methylated a-SiO2 representing SiOCH, with surface densities of 2.8 nm⁻² for Si-CH3 and 1.4 nm⁻² for OH, reaction O-H* + Hf(NMe2)4 → O-Hf(NMe2)3* + HNMe2 (Hf(NMe2)4 = tetrakis(dimethylamido)hafnium) at a full inhibitor layer of bis(dimethylamino)dimethylsilane (bound by SiMe2(NMe2)2 + H* → SiC4H12N* + C2H7N; 0.7 per nm²), 10 Pa gas pressure, 1.45 nm² cell by transition-state theory on ωB97M-V//r²SCAN+rVV10 (remark: not checked against measurements; from a constrained structure, not a true saddle; one patch of a glass that a learned potential made; the slab may have a lower form; the top may be a constrained point on the way into the layer; with estimated vibrations) -> log10 of the net rate per site in s⁻¹, ignoring competing reactions (150 °C) -2.7, log10 of the net rate per site in s⁻¹, ignoring competing reactions (250 °C) -3.2, log10 of the net rate per site in s⁻¹, ignoring competing reactions (350 °C) -3.5
amorphous Si3N4 with 4.3 NH2 and 4.3 NH per 100 Å² of surface, reaction N-[C6H12BO2]* + MoO2Cl2 → N-MoOCl2(O[C6H12BO2])* at a full inhibitor layer of pinacolborane (bound by HBpin + H* → BC6H12O2* + H2; 1.7 per nm²), 10 Pa gas pressure, 1.16 nm² cell by transition-state theory on optB88-vdW//r²SCAN+rVV10 (remark: not checked against measurements; its edge-sharing tetrahedra may be unusually reactive; one patch of a glass that a learned potential made; the product can fall back, so it assumes a further step that takes 1 s; the slab has a lower form; with estimated vibrations) -> log10 of the net rate per site in s⁻¹, ignoring competing reactions (250 °C) -7.8, log10 of the net rate per site in s⁻¹, ignoring competing reactions (400 °C) -9.2, log10 of the net rate per site in s⁻¹, ignoring competing reactions (550 °C) -10.2